Relaxed structures from a DFT study of interstitial H near the interface of Si2N2O on Si(001)

They can include metastable forms and reference structures, such as a clean host or a free molecule. Learned potentials proposed many of the starting structures, and made any amorphous part.

A periodic cell (H9N50O25Si161, charge +1), relaxed in r2SCAN:
245
Lattice="11.5491 0 0 0 11.5491 0 -0.0578 0.2343 28.0609" pbc="T T T"
O 7.363 7.47 0.099
N 11.323 0.218 0.151
N 3.507 3.318 0.359
Si 6.566 11.439 0.626
Si 9.496 3.91 0.705
Si 1.371 0.316 0.863
Si 5.103 3.685 0.914
Si 5.898 7.616 0.852
Si 1.366 7.767 0.89
Si 9.704 0.088 0.965
Si 10.479 7.81 0.979
Si 2.087 4.027 1.127
Si 5.861 1.761 2.036
Si 1.894 9.806 2.028
Si 9.624 5.872 2.064
Si 5.978 9.631 2.087
Si 9.521 2.057 2.234
Si 5.598 5.699 2.187
Si 9.762 9.674 2.244
Si 1.63 2.082 2.371
Si 1.914 5.984 2.358
Si 3.794 1.617 3.265
Si 3.907 9.778 3.349
Si 7.654 5.823 3.443
Si 7.621 1.975 3.589
Si 11.468 5.788 3.591
Si 7.795 9.616 3.564
Si 0.095 9.75 3.611
Si 11.348 2.034 3.744
Si 3.83 6.044 3.66
H 4.064 3.08 3.955
Si 7.674 3.941 4.879
Si 7.69 7.71 4.914
Si 11.533 7.774 4.916
Si 3.871 7.967 4.934
Si 3.838 11.567 4.929
Si 7.711 11.575 4.909
Si 11.509 0.071 5.012
Si 11.456 3.956 5.029
Si 3.827 4.205 5.098
Si 1.913 0.08 6.304
Si 5.785 0.075 6.266
Si 1.862 3.906 6.318
Si 9.535 3.938 6.338
Si 5.805 3.973 6.312
Si 1.919 7.808 6.275
Si 5.783 7.83 6.305
Si 9.608 7.758 6.302
Si 9.582 11.598 6.342
Si 5.764 2.018 7.629
Si 1.94 5.862 7.635
Si 1.928 1.995 7.672
Si 9.584 2 7.669
Si 9.59 5.848 7.69
Si 5.753 5.89 7.675
Si 1.9 9.711 7.67
Si 5.771 9.742 7.68
Si 9.581 9.682 7.692
Si 3.853 2.035 9.01
Si 7.666 2.018 9.025
Si 11.528 2.009 9.006
Si 0.005 5.815 8.995
Si 3.828 5.831 9.03
Si -0.019 9.703 9.031
Si 3.834 9.727 9.029
Si 7.671 5.856 9.052
Si 7.668 9.736 9.067
Si 0.009 7.736 10.333
Si 3.831 7.769 10.344
Si -0.014 0.104 10.373
Si 3.843 0.135 10.377
Si 7.667 0.131 10.419
Si 0.001 3.909 10.405
Si 3.824 3.917 10.43
Si 7.669 3.914 10.423
Si 7.654 7.784 10.377
Si 9.62 0.118 11.738
Si 1.918 0.175 11.73
Si 5.727 7.734 11.719
Si 9.622 7.742 11.651
Si 1.922 7.769 11.703
Si 5.734 0.138 11.782
Si 1.899 3.908 11.823
Si 5.742 3.891 11.802
Si 9.62 3.903 11.771
Si 5.702 9.686 12.993
Si 9.634 9.668 12.957
Si 1.912 9.752 12.959
Si 5.756 5.824 13.124
Si 1.93 5.881 13.121
Si 9.582 5.869 13.066
Si 9.665 1.992 13.186
Si 1.897 2.005 13.269
Si 5.728 2.019 13.264
Si 7.675 9.548 14.21
Si 3.78 9.706 14.343
Si 0.009 9.835 14.285
Si 11.501 5.998 14.393
Si 7.742 1.946 14.534
Si 3.859 5.807 14.515
Si 7.686 5.782 14.477
Si -0.024 2.047 14.697
Si 3.796 1.994 14.714
Si 7.668 11.374 15.595
Si 3.786 7.811 15.721
Si 7.607 7.755 15.737
Si -0.011 8.003 15.667
Si 7.831 3.893 15.909
Si 0.01 4.196 15.851
Si 3.805 11.449 15.912
Si 11.447 11.501 15.944
Si 3.815 4.01 16.09
Si 9.568 8.225 16.907
Si 5.854 10.697 16.893
Si 1.864 7.871 17.081
Si 5.659 8.182 17.064
Si 5.905 3.675 17.227
Si 9.375 11.123 17.167
Si 9.748 4.42 17.325
Si 1.807 4.649 17.327
Si 1.834 11.11 17.256
O 9.299 1.016 17.994
N 1.698 6.309 18.026
N 1.914 9.45 17.976
N 9.113 9.593 18.05
N 6.095 2.199 18.259
H 10.093 3.35 18.284
O 5.325 7.272 18.431
O 1.499 3.511 18.489
Si 9.779 6.582 18.46
N 1.938 0.665 18.599
N 6.317 4.699 18.622
Si 6.165 0.501 18.72
N 8.267 7.153 19.083
Si 1.736 2.209 19.414
Si 5.51 5.981 19.421
Si 8.861 1.465 19.479
Si 6.652 3.269 19.504
Si 8.308 8.848 19.472
N 11.029 7.046 19.64
N 4.866 11.215 19.596
Si 3.325 0.347 19.704
Si 1.123 6.558 19.679
Si 1.662 9.457 19.68
N 7.511 0.481 19.865
H 7.923 6.672 19.909
O 6.824 9.386 19.92
N 3.382 2.055 19.957
N 8.253 3.022 19.964
N 4.115 5.14 19.994
O 0.084 9.658 20.023
N 2.114 7.913 20.336
O 10.134 1.17 20.438
N 2.528 10.631 20.598
Si 4.127 3.415 20.658
Si 10.854 8.403 20.715
Si 5.519 10.009 20.736
O 5.719 3.123 20.843
N 1.346 5.314 20.78
O 6.281 6.473 20.829
N 0.818 2.487 20.934
N 9.234 8.783 20.938
Si 3.005 5.473 21.24
N 4.735 8.589 21.426
Si 7.504 0.335 21.58
Si 10.855 2.069 21.584
Si 8.443 3.269 21.68
O 10.055 3.497 21.786
Si 1.348 3.902 21.778
Si 3.083 8.13 21.803
N 3.066 3.878 21.874
N 6.037 11.133 21.976
H 7.701 4.439 22.127
Si 5.916 7.452 22.102
O -0.013 8.197 22.18
Si 2.428 10.779 22.271
N 8.723 10.975 22.327
N 8.046 1.77 22.481
N 3.057 6.582 22.516
Si 8.689 9.292 22.474
N 7.17 8.481 22.742
O 3.617 11.737 22.707
O 1.079 11.416 22.84
N 2.604 9.262 22.984
Si 5.139 0.322 23.201
N 10.76 1.422 23.209
Si 9.146 0.714 23.394
N 5.182 2.032 23.381
H 6.058 2.536 23.393
N 0.814 4.258 23.433
N 5.385 6.387 23.463
H 6.771 8.849 23.608
Si 11.106 8.074 23.738
Si 0.819 1.082 23.88
O 7.949 6.06 23.865
N 10.538 6.497 23.931
N 9.737 9.12 23.909
N 2.209 2.119 23.957
Si 3.78 5.972 23.985
Si 3.884 2.605 24.289
N 3.503 4.311 24.441
Si 11.321 5.099 24.415
Si 6.528 5.964 24.608
Si 2.203 9.364 24.637
Si 1.898 3.672 24.659
Si 9.215 5.944 24.817
N 0.885 8.22 24.841
N 5.408 11.345 24.797
N 8.526 11.562 24.892
N 9.876 4.351 25.011
H 1.795 10.7 24.952
H 5.222 10.398 25.099
O 6.547 4.462 25.224
Si 9.208 10.028 25.269
O 0.573 0.718 25.447
N 3.212 6.779 25.408
O 3.465 9.295 25.736
O 6.435 7.102 25.781
N 0.667 5.537 25.873
Si 1.514 6.985 25.865
N 4.134 2.067 25.965
Si 5.419 0.958 26.051
N 6.862 1.944 26.146
O 8.08 9.189 26.107
O 8.925 6.683 26.239
Si 8.261 0.974 26.345
N 9.794 1.736 26.316
N 1.639 3.241 26.333
O 10.418 10.483 26.27
Si 9.765 3.43 26.435
Si 10.975 0.471 26.522
Si 6.877 3.615 26.59
Si 7.705 7.7 26.596
Si 3.557 7.94 26.641
Si 2.944 2.423 27.129
Si 0.797 4.421 27.245
N 8.372 3.878 27.357
N 1.993 7.671 27.386
O 5.455 11.621 27.433
O 5.796 4.235 27.587
H 10.021 8.192 27.629
N 10.793 3.973 27.694
O 4.714 8.014 27.735
O 2.413 1.004 27.782
N 8.156 0.26 27.979

A periodic cell (H9N50O25Si161, charge +1), relaxed in r2SCAN:
245
Lattice="11.5491 0 0 0 11.5491 0 -0.0578 0.2343 28.0609" pbc="T T T"
O 7.352 7.478 0.102
N 11.312 0.239 0.171
N 3.475 3.346 0.348
Si 9.492 3.963 0.676
Si 6.536 11.476 0.658
Si 1.369 0.339 0.89
Si 5.066 3.724 0.899
Si 5.885 7.633 0.852
Si 1.36 7.774 0.897
Si 9.685 0.11 0.972
Si 10.473 7.827 0.981
Si 2.049 4.035 1.128
Si 1.889 9.812 2.032
Si 5.752 1.81 2.067
Si 9.616 5.894 2.073
Si 5.942 9.646 2.094
Si 9.574 2.114 2.194
Si 5.561 5.721 2.181
Si 9.764 9.69 2.251
Si 1.657 2.095 2.406
Si 1.907 5.988 2.36
Si 7.601 2.322 3.368
Si 7.628 5.833 3.426
Si 3.883 9.753 3.378
Si 3.785 1.931 3.501
Si 7.782 9.545 3.54
Si 11.462 5.783 3.595
Si 0.093 9.743 3.62
Si 3.808 5.936 3.69
Si 11.353 2.052 3.754
H 7.864 1.001 4.226
Si 3.805 0.041 4.877
Si 3.815 3.894 4.874
Si 7.659 4.014 4.944
Si 7.671 7.676 4.936
Si 11.526 7.763 4.924
Si 3.851 7.897 4.921
Si 11.505 0.07 5.009
Si 11.472 3.959 5.05
Si 7.692 11.267 5.138
Si 1.913 0.072 6.306
Si 1.917 3.897 6.283
Si 5.713 3.94 6.265
Si 9.603 7.73 6.311
Si 1.914 7.783 6.282
Si 5.748 7.792 6.311
Si 5.69 11.6 6.307
Si 9.551 3.927 6.351
Si 9.629 11.554 6.413
Si 5.756 2.017 7.631
Si 1.93 5.827 7.625
Si 1.912 1.998 7.66
Si 9.566 1.991 7.688
Si 5.721 5.839 7.659
Si 9.579 5.828 7.711
Si 9.585 9.627 7.739
Si 1.89 9.694 7.666
Si 5.745 9.699 7.698
Si 3.834 2.021 9.007
Si 7.647 2.002 9.037
Si 11.524 1.995 9.01
Si 0.006 5.793 8.998
Si 3.809 5.814 9.032
Si 7.64 5.828 9.043
Si 3.81 9.706 9.046
Si -0.008 9.672 9.057
Si 7.648 9.712 9.08
Si 0.004 7.705 10.349
Si 3.829 0.124 10.38
Si 7.651 0.113 10.427
Si 11.524 0.089 10.379
Si -0.012 3.893 10.413
Si 3.809 3.901 10.432
Si 7.653 3.9 10.431
Si 3.815 7.745 10.354
Si 7.634 7.754 10.379
Si 9.608 0.103 11.742
Si 1.906 0.163 11.737
Si 1.912 7.749 11.719
Si 5.712 7.719 11.727
Si 9.607 7.723 11.651
Si 5.718 0.125 11.788
Si 1.887 3.893 11.83
Si 5.726 3.878 11.807
Si 9.606 3.89 11.777
Si 1.899 9.74 12.965
Si 5.688 9.673 12.999
Si 9.618 9.652 12.958
Si 5.742 5.81 13.133
Si 1.918 5.863 13.134
Si 9.569 5.856 13.072
Si 9.651 1.979 13.191
Si 1.883 1.994 13.276
Si 5.715 2.008 13.27
Si 7.662 9.54 14.215
Si 3.766 9.698 14.348
Si -0.007 9.826 14.288
Si 11.486 5.989 14.401
Si 7.729 1.938 14.54
Si 3.847 5.798 14.525
Si 7.673 5.773 14.484
Si 3.783 1.986 14.721
Si 11.51 2.04 14.703
Si 7.655 11.366 15.601
Si 7.594 7.748 15.743
Si 3.773 7.804 15.727
Si -0.025 7.997 15.673
Si 7.819 3.886 15.917
Si -0.006 4.189 15.859
Si 3.793 11.443 15.917
Si 11.432 11.494 15.947
Si 3.801 4.003 16.099
Si 9.554 8.221 16.915
Si 5.842 10.692 16.901
Si 1.85 7.871 17.086
Si 5.646 8.18 17.069
Si 5.891 3.674 17.233
Si 9.362 11.12 17.174
Si 9.734 4.417 17.336
Si 1.792 4.649 17.333
Si 1.821 11.109 17.259
O 9.284 1.012 18.002
N 1.682 6.309 18.031
N 1.902 9.45 17.98
N 9.098 9.59 18.056
N 6.081 2.199 18.266
H 10.08 3.347 18.295
O 5.312 7.273 18.437
O 1.483 3.511 18.495
Si 9.764 6.582 18.472
N 1.926 0.665 18.601
N 6.304 4.699 18.627
Si 6.152 0.502 18.727
N 8.254 7.155 19.096
Si 1.722 2.209 19.418
Si 5.498 5.982 19.427
Si 8.847 1.465 19.486
Si 6.639 3.269 19.509
Si 8.293 8.851 19.481
N 11.015 7.052 19.649
N 4.853 11.218 19.603
Si 3.312 0.35 19.708
Si 1.109 6.563 19.684
Si 1.649 9.462 19.684
N 7.496 0.483 19.874
H 7.909 6.675 19.922
O 6.809 9.39 19.928
N 3.368 2.058 19.96
N 8.239 3.023 19.968
N 4.102 5.142 19.998
O 0.07 9.666 20.022
N 2.099 7.919 20.341
O 10.119 1.171 20.446
N 2.514 10.637 20.604
Si 4.113 3.417 20.661
Si 10.841 8.413 20.721
Si 5.505 10.015 20.745
O 5.705 3.125 20.848
N 1.332 5.317 20.781
O 6.266 6.478 20.835
N 0.804 2.488 20.936
N 9.221 8.793 20.947
Si 2.992 5.477 21.244
N 4.72 8.595 21.432
Si 7.487 0.343 21.59
Si 10.841 2.072 21.59
Si 8.43 3.275 21.683
O 10.042 3.502 21.787
Si 1.334 3.904 21.776
Si 3.068 8.136 21.807
N 3.051 3.88 21.877
N 6.02 11.14 21.987
H 7.69 4.448 22.127
Si 5.901 7.46 22.105
O -0.024 8.219 22.187
Si 2.413 10.786 22.276
N 8.706 10.985 22.34
N 8.03 1.779 22.489
N 3.041 6.587 22.519
Si 8.675 9.302 22.483
O 3.602 0.191 22.721
N 7.154 8.493 22.747
O 1.063 11.424 22.843
N 2.59 9.268 22.989
Si 5.124 0.328 23.215
N 10.745 1.43 23.217
Si 9.13 0.725 23.404
N 5.166 2.039 23.389
H 6.041 2.545 23.398
N 0.796 4.263 23.427
N 5.37 6.397 23.465
H 6.747 8.869 23.605
Si 11.094 8.093 23.744
Si 0.803 1.088 23.887
O 7.935 6.078 23.861
N 10.526 6.514 23.925
N 9.723 9.135 23.921
N 2.192 2.126 23.96
Si 3.765 5.981 23.987
Si 3.866 2.614 24.294
N 3.485 4.321 24.443
Si 11.307 5.112 24.403
Si 6.515 5.977 24.607
Si 2.192 9.378 24.641
Si 1.879 3.682 24.656
Si 9.203 5.96 24.811
N 0.87 8.239 24.849
N 5.393 11.356 24.814
N 8.512 11.577 24.906
N 9.86 4.365 24.996
H 1.791 10.718 24.951
H 5.198 10.411 25.119
O 6.535 4.472 25.215
Si 9.193 10.043 25.282
N 3.201 6.795 25.407
O 0.554 0.723 25.455
O 3.45 9.31 25.742
O 6.424 7.109 25.785
N 0.661 5.549 25.856
Si 1.503 6.999 25.864
N 4.114 2.081 25.97
Si 5.4 0.975 26.064
O 8.063 9.203 26.116
N 6.845 1.959 26.152
O 8.915 6.698 26.235
N 9.778 1.752 26.334
N 1.614 3.248 26.327
O 10.395 10.5 26.294
Si 8.243 0.99 26.359
Si 9.748 3.449 26.422
Si 10.963 0.487 26.54
Si 6.859 3.632 26.586
Si 7.693 7.711 26.599
Si 3.544 7.953 26.643
Si 2.921 2.439 27.131
Si 0.787 4.442 27.233
N 8.356 3.904 27.348
N 1.982 7.678 27.389
O 5.432 11.656 27.46
O 5.77 4.249 27.573
H 10.005 8.2 27.634
N 10.775 4.017 27.666
O 4.705 8.035 27.733
O 2.393 1.023 27.791
N 8.129 0.29 28.003

A periodic cell (H9N50O25Si161, charge +1), relaxed in r2SCAN:
245
Lattice="11.5491 0 0 0 11.5491 0 -0.0578 0.2343 28.0609" pbc="T T T"
O 7.353 7.47 0.1
N 11.313 0.222 0.164
N 3.456 3.355 0.334
Si 6.562 11.41 0.65
Si 9.47 3.948 0.692
Si 1.365 0.33 0.889
Si 5.045 3.741 0.878
Si 5.89 7.612 0.856
Si 1.359 7.771 0.901
Si 9.698 0.074 0.975
Si 10.473 7.811 0.984
Si 2.034 4.04 1.127
Si 5.594 1.755 1.98
Si 1.889 9.809 2.035
Si 9.62 5.88 2.08
Si 5.953 9.618 2.106
Si 9.549 2.071 2.195
Si 5.581 5.703 2.195
Si 9.758 9.667 2.257
Si 1.626 2.098 2.394
Si 1.911 5.988 2.365
H 6.516 2.47 3.06
Si 7.65 5.809 3.448
Si 3.884 9.754 3.378
Si 3.723 1.919 3.514
Si 11.468 5.782 3.602
Si 7.785 9.595 3.565
Si 0.091 9.746 3.621
Si 3.815 5.931 3.688
Si 7.885 1.983 3.782
Si 11.341 2.045 3.758
Si 3.832 3.893 4.875
Si 7.676 7.694 4.928
Si 11.528 7.767 4.926
Si 3.86 7.895 4.919
Si 3.807 11.584 4.892
Si 11.501 0.071 5.017
Si 7.717 3.992 4.974
Si 7.678 11.518 4.958
Si 11.48 3.957 5.055
Si 1.911 0.07 6.31
Si 5.725 0.066 6.278
Si 1.93 3.895 6.282
Si 5.742 3.931 6.263
Si 1.919 7.786 6.279
Si 5.759 7.801 6.307
Si 9.603 7.753 6.309
Si 9.584 3.958 6.396
Si 9.584 11.593 6.361
Si 5.757 2.012 7.629
Si 1.938 5.83 7.621
Si 5.732 5.843 7.647
Si 1.918 1.997 7.662
Si 9.579 1.996 7.691
Si 9.595 5.865 7.729
Si 1.891 9.695 7.667
Si 5.752 9.72 7.676
Si 9.571 9.671 7.706
Si -0.018 2 9.014
Si 3.839 2.025 9.008
Si 7.652 2.009 9.032
Si 0.021 5.809 9.006
Si 3.82 5.817 9.025
Si 7.644 5.837 9.043
Si 3.821 9.715 9.033
Si 11.527 9.691 9.037
Si 7.648 9.724 9.068
Si 0.006 7.728 10.343
Si 3.822 7.755 10.343
Si -0.02 0.094 10.379
Si 3.833 0.127 10.378
Si 7.655 0.12 10.422
Si -0.007 3.902 10.412
Si 3.813 3.907 10.429
Si 7.657 3.906 10.427
Si 7.636 7.768 10.372
Si 9.608 7.73 11.646
Si 9.61 0.108 11.739
Si 1.91 0.167 11.736
Si 5.715 7.727 11.722
Si 1.918 7.763 11.71
Si 5.722 0.131 11.785
Si 1.891 3.9 11.828
Si 5.729 3.883 11.804
Si 9.609 3.896 11.775
Si 1.904 9.746 12.966
Si 5.691 9.679 12.997
Si 9.62 9.657 12.956
Si 5.743 5.817 13.128
Si 1.919 5.874 13.127
Si 9.57 5.862 13.068
Si 9.653 1.984 13.188
Si 1.886 1.999 13.273
Si 5.716 2.013 13.267
Si 7.664 9.543 14.213
Si 3.77 9.703 14.35
Si -0.005 9.828 14.286
Si 11.488 5.994 14.397
Si 7.73 1.941 14.537
Si 3.847 5.803 14.52
Si 7.674 5.777 14.48
Si 3.785 1.99 14.719
Si 11.512 2.042 14.7
Si 7.655 11.369 15.6
Si 3.774 7.807 15.726
Si 7.594 7.751 15.741
Si -0.025 8 15.672
Si 7.817 3.889 15.913
Si -0.005 4.192 15.855
Si 3.794 11.447 15.918
Si 11.432 11.496 15.947
Si 3.802 4.007 16.095
Si 9.553 8.222 16.913
Si 5.842 10.693 16.9
Si 1.851 7.871 17.085
Si 5.646 8.18 17.069
Si 5.891 3.673 17.232
Si 9.361 11.121 17.172
Si 9.733 4.419 17.329
Si 1.792 4.648 17.331
Si 1.821 11.108 17.259
O 9.282 1.011 18.004
N 1.682 6.308 18.031
N 1.902 9.45 17.982
N 9.097 9.591 18.057
N 6.079 2.198 18.267
H 10.073 3.346 18.286
O 5.312 7.272 18.437
O 1.484 3.51 18.494
Si 9.763 6.582 18.468
N 1.924 0.662 18.604
N 6.302 4.697 18.628
Si 6.15 0.5 18.727
N 8.252 7.154 19.093
Si 1.721 2.207 19.418
Si 5.496 5.98 19.426
Si 8.844 1.463 19.487
Si 6.636 3.268 19.51
Si 8.292 8.849 19.48
N 11.013 7.051 19.648
N 4.852 11.216 19.605
Si 3.311 0.347 19.71
Si 1.107 6.561 19.682
Si 1.649 9.46 19.685
N 7.492 0.481 19.876
H 7.908 6.673 19.92
O 6.808 9.388 19.932
N 3.366 2.055 19.963
N 8.237 3.021 19.971
N 4.1 5.14 19.999
O 0.07 9.664 20.026
N 2.097 7.915 20.342
O 10.116 1.168 20.448
N 2.514 10.633 20.608
Si 4.11 3.416 20.662
Si 10.84 8.41 20.72
Si 5.503 10.011 20.746
N 1.329 5.315 20.781
O 6.265 6.474 20.835
N 0.801 2.487 20.937
O 5.703 3.123 20.85
N 9.22 8.789 20.946
Si 2.989 5.474 21.243
N 4.718 8.59 21.433
Si 7.483 0.339 21.591
Si 10.839 2.069 21.59
Si 8.426 3.271 21.685
O 10.039 3.498 21.792
Si 1.33 3.904 21.776
Si 3.066 8.13 21.808
N 3.047 3.878 21.878
N 6.017 11.134 21.992
H 7.686 4.443 22.13
Si 5.899 7.455 22.105
O -0.027 8.211 22.188
Si 2.412 10.778 22.28
N 8.703 10.98 22.339
N 8.027 1.775 22.491
N 3.037 6.582 22.52
Si 8.672 9.296 22.481
N 7.153 8.485 22.748
O 3.6 11.73 22.734
O 1.06 11.414 22.846
N 2.588 9.26 22.991
Si 5.123 0.319 23.222
N 10.742 1.424 23.217
Si 9.127 0.72 23.402
N 5.166 2.03 23.396
H 6.039 2.539 23.393
N 0.793 4.261 23.431
N 5.365 6.39 23.465
H 6.75 8.857 23.61
Si 11.091 8.085 23.744
Si 0.8 1.08 23.886
O 7.933 6.07 23.861
N 10.523 6.506 23.927
N 9.72 9.128 23.919
N 2.189 2.118 23.961
Si 3.76 5.974 23.988
Si 3.863 2.607 24.294
N 3.481 4.313 24.445
Si 11.303 5.106 24.411
Si 6.512 5.967 24.604
Si 2.193 9.368 24.644
Si 1.875 3.672 24.654
Si 9.199 5.953 24.812
N 5.389 11.348 24.826
N 0.868 8.233 24.851
N 8.506 11.57 24.903
N 9.856 4.358 25.006
H 1.799 10.71 24.956
H 5.181 10.405 25.13
O 6.535 4.458 25.206
Si 9.186 10.034 25.278
N 3.192 6.782 25.411
O 0.55 0.713 25.453
O 3.454 9.295 25.745
O 6.42 7.094 25.786
N 0.642 5.551 25.872
Si 1.495 6.994 25.871
N 4.106 2.076 25.973
Si 5.393 0.971 26.071
O 8.053 9.195 26.111
N 6.84 1.951 26.16
O 8.914 6.693 26.235
N 9.772 1.744 26.335
N 1.595 3.244 26.324
O 10.387 10.492 26.291
Si 8.24 0.982 26.355
Si 9.739 3.44 26.432
Si 10.958 0.477 26.536
Si 6.852 3.627 26.582
Si 7.689 7.702 26.596
Si 3.542 7.938 26.648
Si 2.905 2.439 27.124
Si 0.768 4.435 27.239
N 8.344 3.896 27.354
N 1.979 7.673 27.393
O 5.427 11.662 27.478
O 5.759 4.258 27.559
H 10.005 8.19 27.637
N 10.761 3.994 27.687
O 4.703 8.008 27.74
O 2.392 1.022 27.794
N 8.134 0.265 27.998

A periodic cell (H9N50O25Si161, charge +1), relaxed in HSE06:
245
Lattice="11.5491 0 0 0 11.5491 0 -0.0578 0.2343 28.0609" pbc="T T T"
O 7.34 7.504 0.092
N 11.338 0.216 0.162
N 3.483 3.351 0.373
Si 6.659 11.153 0.482
Si 9.495 3.917 0.715
Si 5.876 7.627 0.846
Si 1.385 0.336 0.901
Si 1.351 7.767 0.901
Si 9.73 0.078 0.973
Si 5.042 3.773 0.961
Si 10.467 7.805 1.006
Si 2.05 4.038 1.142
H 5.999 0.902 1.435
Si 1.876 9.81 2.04
Si 9.612 5.87 2.09
Si 5.958 9.597 2.143
Si 9.49 2.058 2.225
Si 5.56 5.757 2.214
Si 9.764 9.674 2.266
Si 1.609 2.11 2.411
Si 5.68 2.094 2.428
Si 1.897 5.993 2.373
Si 3.861 9.788 3.388
Si 7.635 5.827 3.457
Si 3.654 1.972 3.626
Si 11.454 5.788 3.612
Si 7.8 9.631 3.59
Si 0.089 9.757 3.636
Si 7.654 2.01 3.667
Si 3.791 5.963 3.709
Si 11.306 2.052 3.751
Si 3.793 0.049 4.934
Si 3.788 3.95 4.944
Si 7.668 3.975 4.94
Si 7.67 7.713 4.93
Si 11.517 7.775 4.933
Si 3.85 7.926 4.935
Si 7.678 11.582 4.948
Si 11.49 0.088 5.024
Si 11.447 3.96 5.06
Si 1.889 0.077 6.33
Si 5.734 0.075 6.285
Si 1.88 3.924 6.316
Si 5.728 3.956 6.279
Si 1.903 7.806 6.291
Si 5.755 7.819 6.315
Si 9.591 7.764 6.316
Si 9.565 0.055 6.359
Si 9.534 3.961 6.374
Si 5.744 2.025 7.632
Si 1.912 5.856 7.643
Si 1.902 2.011 7.674
Si 9.564 2.009 7.685
Si 5.721 5.861 7.66
Si 9.573 5.864 7.719
Si 1.871 9.708 7.685
Si 5.744 9.735 7.685
Si 9.559 9.686 7.707
Si 3.829 2.036 9.011
Si 7.642 2.018 9.032
Si 11.511 2.012 9.016
Si -0.009 5.822 9.013
Si 3.805 5.83 9.031
Si 7.634 5.85 9.049
Si 3.81 9.726 9.037
Si 11.507 9.7 9.047
Si 7.641 9.733 9.073
Si 3.809 7.766 10.347
Si 3.823 0.137 10.379
Si 7.645 0.13 10.424
Si 11.515 0.105 10.381
Si -0.02 3.911 10.415
Si 3.802 3.916 10.432
Si 7.647 3.914 10.428
Si -0.013 7.737 10.351
Si 7.628 7.778 10.378
Si 9.599 0.115 11.742
Si 1.9 0.174 11.734
Si 5.704 7.736 11.722
Si 9.596 7.738 11.655
Si 1.905 7.767 11.71
Si 5.713 0.139 11.785
Si 1.881 3.906 11.828
Si 5.72 3.891 11.804
Si 9.598 3.902 11.777
Si 5.683 9.687 12.997
Si 9.614 9.664 12.96
Si 1.898 9.751 12.962
Si 5.734 5.826 13.123
Si 1.911 5.879 13.126
Si 9.561 5.867 13.071
Si 9.645 1.989 13.189
Si 1.877 2.003 13.271
Si 5.708 2.019 13.265
Si 7.657 9.55 14.211
Si 3.763 9.703 14.347
Si -0.007 9.831 14.284
Si 11.482 5.996 14.396
Si 7.722 1.947 14.534
Si 3.841 5.806 14.516
Si 7.663 5.785 14.475
Si 3.778 1.989 14.714
Si 11.506 2.042 14.698
Si 7.65 11.373 15.597
Si 3.769 7.808 15.725
Si 7.59 7.759 15.735
Si -0.027 8.002 15.669
Si 7.808 3.898 15.904
Si -0.008 4.191 15.851
Si 3.787 11.444 15.914
Si 11.432 11.493 15.945
Si 3.799 4.005 16.086
Si 9.55 8.229 16.907
Si 5.837 10.689 16.894
Si 1.847 7.866 17.084
Si 5.646 8.177 17.062
Si 5.889 3.668 17.23
Si 9.36 11.12 17.164
Si 9.724 4.427 17.312
Si 1.793 4.643 17.324
Si 1.822 11.101 17.262
O 9.292 1.006 17.999
N 1.686 6.301 18.026
N 1.9 9.443 17.981
N 9.101 9.592 18.047
N 6.081 2.193 18.261
H 10.047 3.358 18.277
O 5.323 7.259 18.426
O 1.492 3.499 18.482
Si 9.767 6.585 18.454
N 1.935 0.656 18.607
N 6.301 4.685 18.627
Si 6.154 0.496 18.72
N 8.26 7.155 19.084
Si 1.732 2.205 19.414
Si 5.5 5.973 19.421
Si 8.85 1.46 19.477
Si 6.638 3.257 19.506
Si 8.303 8.848 19.467
N 11.022 7.037 19.635
N 4.859 11.213 19.601
Si 3.317 0.341 19.706
Si 1.117 6.55 19.677
Si 1.658 9.447 19.684
N 7.498 0.48 19.864
H 7.908 6.677 19.906
O 6.822 9.39 19.926
N 3.372 2.05 19.963
N 8.241 3.016 19.961
N 4.107 5.131 19.997
O 0.085 9.646 20.038
N 2.11 7.902 20.337
O 10.121 1.173 20.439
N 2.53 10.619 20.602
Si 4.117 3.414 20.654
Si 10.848 8.388 20.711
Si 5.517 10.011 20.738
O 5.706 3.114 20.846
N 1.344 5.31 20.783
O 6.263 6.469 20.831
N 0.812 2.487 20.933
N 9.231 8.781 20.932
Si 3 5.472 21.241
N 4.733 8.592 21.434
Si 7.5 0.331 21.575
Si 10.849 2.069 21.579
Si 8.438 3.257 21.672
O 10.046 3.491 21.782
Si 1.346 3.897 21.78
Si 3.081 8.13 21.798
N 3.062 3.877 21.879
N 6.033 11.135 21.978
H 7.693 4.423 22.127
Si 5.907 7.447 22.104
O -0.032 8.165 22.179
Si 2.426 10.774 22.273
N 8.716 10.967 22.323
N 8.047 1.76 22.475
N 3.066 6.583 22.513
Si 8.684 9.284 22.466
N 7.172 8.465 22.743
O 3.615 11.726 22.718
O 1.086 11.428 22.839
N 2.587 9.254 22.982
Si 5.135 0.322 23.201
N 10.76 1.418 23.201
Si 9.152 0.708 23.375
N 5.179 2.027 23.413
H 6.04 2.549 23.356
N 0.805 4.251 23.435
N 5.381 6.388 23.476
H 6.78 8.825 23.612
Si 11.092 8.057 23.734
Si 0.819 1.088 23.88
O 7.934 6.021 23.888
N 10.519 6.487 23.947
N 9.735 9.117 23.902
N 2.206 2.127 23.97
Si 3.773 5.975 23.987
Si 3.874 2.61 24.304
N 3.494 4.316 24.449
Si 11.313 5.091 24.416
Si 6.514 5.967 24.63
Si 2.176 9.349 24.631
Si 1.889 3.682 24.671
Si 9.204 5.929 24.836
N 0.87 8.199 24.836
N 5.405 11.342 24.795
H 1.738 10.676 24.942
N 8.544 11.564 24.881
N 9.876 4.345 25.026
H 5.161 10.412 25.106
O 6.506 4.485 25.291
Si 9.222 10.03 25.261
O 0.57 0.72 25.445
N 3.203 6.789 25.408
O 3.433 9.303 25.735
O 6.435 7.127 25.778
N 0.678 5.517 25.863
Si 1.506 6.976 25.865
Si 5.429 0.971 26.026
N 4.136 2.072 25.985
N 6.877 1.938 26.146
O 8.094 9.197 26.106
O 8.911 6.683 26.249
Si 8.28 0.974 26.316
N 9.802 1.735 26.338
N 1.638 3.237 26.343
O 10.421 10.489 26.27
Si 10.987 0.47 26.533
Si 9.77 3.431 26.451
Si 6.882 3.603 26.618
Si 7.704 7.713 26.595
Si 3.531 7.952 26.643
Si 2.944 2.439 27.152
Si 0.795 4.419 27.249
N 8.379 3.878 27.365
N 1.974 7.668 27.388
O 5.487 11.589 27.4
N 10.79 3.979 27.704
O 5.823 4.133 27.671
O 4.693 8.039 27.733
H 9.991 8.194 27.662
O 2.423 1.026 27.82
N 8.184 11.749 27.944
